Computed values

monoclinic AlLaTe2 (Pm) by RPA@r2SCAN -> formation energy -1.22 eV/atom
trigonal ordered AgAl0.5Ga0.5O2 (P-3m1), (3,3) superlattice by HSE06 -> formation energy -1.65 eV/atom